Calculated properties

| Formula | Symmetry | Theory | Result |
|---|---|---|---|
| SrHgF6 | R-3m | DFT (r2SCAN) | principal EFG component V<sub>zz</sub> at the Sr site 0.79 ×10²¹ V/m²; electric field gradient asymmetry η at the strontium nucleus 0.00; abs(C<sub>Q</sub>) for Sr 5.81 MHz; Sr NQR frequency ν<sub>NQR</sub> (highest line) 0.969 MHz; principal EFG component V<sub>zz</sub> at the F site 20.2 ×10²¹ V/m²; electric field gradient asymmetry η at the fluorine nucleus 0.25 |
| thallous triiodide | Pnma | r²SCAN+rVV10 | principal EFG component V<sub>zz</sub> at the Tl site 2.25 ×10²¹ V/m²; electric field gradient asymmetry η at the thallium nucleus 0.40 |
| Ca2Ag2In | P4/mbm | DFT (r2SCAN) | principal EFG component V<sub>zz</sub> at the Ca site 1.03 ×10²¹ V/m²; electric field gradient asymmetry η at the calcium nucleus 0.23; abs(C<sub>Q</sub>) for Ca 1.02 MHz; Ca NQR frequency ν<sub>NQR</sub> (highest line) 0.217 MHz; principal EFG component V<sub>zz</sub> at the Ag site 8.91 ×10²¹ V/m²; electric field gradient asymmetry η at the silver nucleus 0.45 |
| BaCu<sub>2</sub>AlS<sub>4</sub> | I222 | DFT (r2SCAN) | principal EFG component V<sub>zz</sub> at the Ba site 4.92 ×10²¹ V/m²; electric field gradient asymmetry η at the barium nucleus 0.04; abs(C<sub>Q</sub>) for Ba 28.1 MHz; Ba NQR frequency ν<sub>NQR</sub> (highest line) 14.0 MHz; principal EFG component V<sub>zz</sub> at the Cu site 4.11 ×10²¹ V/m²; electric field gradient asymmetry η at the copper nucleus 0.76 |
| La<sub>3</sub>Mn<sub>4</sub>Sn<sub>4</sub> | Immm | DFT (r2SCAN) | principal EFG component V<sub>zz</sub> at the Mn site -3.05 ×10²¹ V/m²; electric field gradient asymmetry η at the manganese nucleus 0.49; abs(C<sub>Q</sub>) for Mn 24.3 MHz; Mn NQR frequency ν<sub>NQR</sub> (highest line) 6.99 MHz |
| V<sub>2</sub>WMoC<sub>3</sub> | Cm | DFT (r2SCAN) | principal EFG component V<sub>zz</sub> at the W site -10.7 ×10²¹ V/m²; electric field gradient asymmetry η at the tungsten nucleus 0.28; principal EFG component V<sub>zz</sub> at the Mo site -3.35 ×10²¹ V/m²; electric field gradient asymmetry η at the molybdenum nucleus 0.78; abs(C<sub>Q</sub>) for Mo 1.78 MHz; Mo NQR frequency ν<sub>NQR</sub> (highest line) 0.489 MHz |
| Zr3Se | Pnma | DFT (r2SCAN) | principal EFG component V<sub>zz</sub> at the Se site -4.59 ×10²¹ V/m²; electric field gradient asymmetry η at the selenium nucleus 0.39 |
| ZrFe4B2 | P42/mnm | DFT (r2SCAN) | principal EFG component V<sub>zz</sub> at the Zr site -4.59 ×10²¹ V/m²; electric field gradient asymmetry η at the zirconium nucleus 0.74; abs(C<sub>Q</sub>) for Zr 19.5 MHz; Zr NQR frequency ν<sub>NQR</sub> (highest line) 5.39 MHz; principal EFG component V<sub>zz</sub> at the Fe site -3.93 ×10²¹ V/m²; electric field gradient asymmetry η at the iron nucleus 0.50 |
| Tl<sub>5</sub>IF<sub>8</sub> | I-4 | DFT (r2SCAN) | principal EFG component V<sub>zz</sub> at the I site -215 ×10²¹ V/m²; electric field gradient asymmetry η at the iodine nucleus 0.00; abs(C<sub>Q</sub>) for I 3575 MHz; I NQR frequency ν<sub>NQR</sub> (highest line) 1073 MHz |
| tetragonal bismuth(III) oxychloride | P4/nmm | r²SCAN+rVV10 | principal EFG component V<sub>zz</sub> at the Bi site -14.3 ×10²¹ V/m²; electric field gradient asymmetry η at the bismuth nucleus 0.00; abs(C<sub>Q</sub>) for Bi 146 MHz; Bi NQR frequency ν<sub>NQR</sub> (highest line) 24.3 MHz; principal EFG component V<sub>zz</sub> at the O site -0.37 ×10²¹ V/m²; electric field gradient asymmetry η at the oxygen nucleus 0.00 |
| CaCuGe<sub>2</sub> | Cmcm | DFT (r2SCAN) | principal EFG component V<sub>zz</sub> at the Ca site -1.07 ×10²¹ V/m²; electric field gradient asymmetry η at the calcium nucleus 0.81; abs(C<sub>Q</sub>) for Ca 1.05 MHz; Ca NQR frequency ν<sub>NQR</sub> (highest line) 0.210 MHz; principal EFG component V<sub>zz</sub> at the Cu site -2.28 ×10²¹ V/m²; electric field gradient asymmetry η at the copper nucleus 0.34 |
| NbRh | Pmma | DFT (r2SCAN) | principal EFG component V<sub>zz</sub> at the Nb site 0.70 ×10²¹ V/m²; electric field gradient asymmetry η at the niobium nucleus 0.90; abs(C<sub>Q</sub>) for Nb 5.38 MHz; Nb NQR frequency ν<sub>NQR</sub> (highest line) 0.835 MHz; principal EFG component V<sub>zz</sub> at the Rh site -3.32 ×10²¹ V/m²; electric field gradient asymmetry η at the rhodium nucleus 0.78 |
| Sr5PbTe6 | C2/m | r²SCAN+rVV10 | principal EFG component V<sub>zz</sub> at the Pb site -0.10 ×10²¹ V/m²; electric field gradient asymmetry η at the lead nucleus 0.99 |
| C<sub>12</sub>H<sub>8</sub>CuN<sub>2</sub>O<sub>4</sub> | Cc | r²SCAN+rVV10 | principal EFG component V<sub>zz</sub> at the Cu site -10.2 ×10²¹ V/m²; electric field gradient asymmetry η at the copper nucleus 0.12; abs(C<sub>Q</sub>) for Cu 54.0 MHz; Cu NQR frequency ν<sub>NQR</sub> (highest line) 27.1 MHz |
| In<sub>2</sub>Te<sub>2</sub>S | C2/m | r²SCAN+rVV10 | principal EFG component V<sub>zz</sub> at the S site -14.2 ×10²¹ V/m²; electric field gradient asymmetry η at the sulfur nucleus 0.44; abs(C<sub>Q</sub>) for S 23.8 MHz; S NQR frequency ν<sub>NQR</sub> (highest line) 12.3 MHz |
| La<sub>5</sub>In | Cmmm | DFT (r2SCAN) | principal EFG component V<sub>zz</sub> at the In site -4.52 ×10²¹ V/m²; electric field gradient asymmetry η at the indium nucleus 0.70; abs(C<sub>Q</sub>) for In 84.5 MHz; In NQR frequency ν<sub>NQR</sub> (highest line) 13.5 MHz |
| ferrous chromite | I4<sub>1</sub>/amd | r²SCAN+U | principal EFG component V<sub>zz</sub> at the O site -0.67 ×10²¹ V/m²; electric field gradient asymmetry η at the oxygen nucleus 0.93; abs(C<sub>Q</sub>) for O 0.415 MHz; O NQR frequency ν<sub>NQR</sub> (highest line) 0.111 MHz |
| CaSnS<sub>3</sub> | P2<sub>1</sub>/c | r²SCAN+rVV10 | principal EFG component V<sub>zz</sub> at the Ca site 1.74 ×10²¹ V/m²; electric field gradient asymmetry η at the calcium nucleus 0.33; abs(C<sub>Q</sub>) for Ca 1.71 MHz; Ca NQR frequency ν<sub>NQR</sub> (highest line) 0.363 MHz; principal EFG component V<sub>zz</sub> at the Sn site -11.3 ×10²¹ V/m²; electric field gradient asymmetry η at the tin nucleus 0.37 |
| K<sub>3</sub>Bi<sub>2</sub>V<sub>3</sub>O<sub>12</sub> | C2/c | DFT (r2SCAN) | principal EFG component V<sub>zz</sub> at the Bi site -27.1 ×10²¹ V/m²; electric field gradient asymmetry η at the bismuth nucleus 0.13; abs(C<sub>Q</sub>) for Bi 276 MHz; Bi NQR frequency ν<sub>NQR</sub> (highest line) 46.0 MHz |
| C<sub>12</sub>H<sub>12</sub>CoN<sub>8</sub> | P2<sub>1</sub>/c | r²SCAN+rVV10 | principal EFG component V<sub>zz</sub> at the Co site 10.4 ×10²¹ V/m²; electric field gradient asymmetry η at the cobalt nucleus 0.57; abs(C<sub>Q</sub>) for Co 106 MHz; Co NQR frequency ν<sub>NQR</sub> (highest line) 21.9 MHz |
| Cs3Ba4(CO3)3F5 | P63mc | DFT (r2SCAN) | principal EFG component V<sub>zz</sub> at the Cs site -1.07 ×10²¹ V/m²; electric field gradient asymmetry η at the cesium nucleus 0.27; abs(C<sub>Q</sub>) for Cs 0.089 MHz; Cs NQR frequency ν<sub>NQR</sub> (highest line) 0.019 MHz; principal EFG component V<sub>zz</sub> at the C site 2.91 ×10²¹ V/m²; electric field gradient asymmetry η at the carbon nucleus 0.06 |
| La5Si3 | P63/mcm | DFT (r2SCAN) | principal EFG component V<sub>zz</sub> at the Si site 2.56 ×10²¹ V/m²; electric field gradient asymmetry η at the silicon nucleus 0.24 |
| NbMn<sub>4</sub>Ga | F-43m | DFT (r2SCAN) | principal EFG component V<sub>zz</sub> at the Nb site -2.61 ×10²¹ V/m²; electric field gradient asymmetry η at the niobium nucleus 0.00; abs(C<sub>Q</sub>) for Nb 20.2 MHz; Nb NQR frequency ν<sub>NQR</sub> (highest line) 3.36 MHz; principal EFG component V<sub>zz</sub> at the Mn site -3.88 ×10²¹ V/m²; electric field gradient asymmetry η at the manganese nucleus 0.73 |
| Ca<sub>2</sub>Ni<sub>4</sub>As<sub>3</sub>P | P-4m2 | DFT (r2SCAN) | principal EFG component V<sub>zz</sub> at the Ca site 0.28 ×10²¹ V/m²; electric field gradient asymmetry η at the calcium nucleus 0.16; abs(C<sub>Q</sub>) for Ca 0.273 MHz; Ca NQR frequency ν<sub>NQR</sub> (highest line) 0.058 MHz; principal EFG component V<sub>zz</sub> at the P site -5.00 ×10²¹ V/m²; electric field gradient asymmetry η at the phosphorus nucleus 0.00 |